{"compound": "F6GePd", "space_group": "P-31c", "method": "DFT-r2SCAN", "fluorine 2p occupation number per atom": 5.6, "centre of gravity of the occupied F 2p states with respect to the top of the valence band [eV]": -3.37}